DFT results

When the reaction Ca-O + HF → Ca-F + H-O of one molecule with one Ca-O bond in a-CaMgSi2O6 (at one 2.45 Å bond picked for a low product, with the attacked Ca bonded to 5 O, and the leaving O to 1 Si, 1 Mg and 1 Ca at angles of 98° and 137° to the bond, in the product) is calculated with r2SCAN+rVV10 (remark: a learned potential made the glass; other bonds change too; the molecule falls apart with no barrier), the Bader charge of the attacked Ca is 1.64 e, the Bader charge of the leaving O is -1.52 e, the Bader charge of the molecule's F is -0.86 e and the Bader charge of the transferred H is 0.68 e.